DFT results

DFT (r2SCAN) predicts that S bound to the V vacancy in hexagonal VSi₂ in P6₂22, hexagonal (S coordination: 6 Si + 1 V) has a Bader charge on S of -1.50 e and a V_Bader(S) of 16.5 Å³.
DFT (r2SCAN) gives F on S's site next to Nb on Mo's site in 2H-MoS2 in P63/mmc (2H polytype, at the measured lattice, charge 0) a QTAIM charge of a single S atom 2.4 Å away from the defect centre of -0.70 e, an average net Bader charge of 2 molybdenum atoms at a distance of 2.5 Å from the defect centre of 1.28 e, an average net Bader charge of 2 sulfur atoms at a distance of 2.6 Å from the defect centre of -0.71 e, an average net Bader charge of 2 sulfur atoms at a distance of 3.3 Å from the defect centre of -0.69 e, an average net Bader charge of 2 molybdenum atoms at a distance of 3.4 Å from the defect centre of 1.23 e and an average net Bader charge of 2 sulfur atoms at a distance of 3.4 Å from the defect centre of -0.64 e.
r²SCAN on r²SCAN+rVV10 geometries gives an S atom (in HMnS; bonded to H and Mn; accepting an H bond from O) of the adsorbed product of the step O-Mn(EtCp)* + H2S → O-Mn(SH)* + EtCpH (earlier: Mn(EtCp)2 binds at O-H and loses EtCp as EtCpH) on α-cristobalite SiO2(101) with 4.9 single silanols per nm² (coverage 0.61 per nm²) (remark: the product may have lower forms) an atoms-in-molecules (AIM) charge on S in the ground state of -0.57 e, a Bader atomic charge q(S) in the core-hole final state, hole charge counted of -0.29 e and a ΔN_Bader of the adsorbate (core-hole state minus ground state, overestimates charge transfer) of 0.19.